Calculated properties

Calculations on InAl4GaTe3Se3 (Cm, #8) with MS1 (remark: doubtful: it includes the strain energy of another functional's geometry) yield an energy of mixing from InGa5Te3Se3 and InAl5Te3Se3 in the Cm structure of -2.026 meV/atom.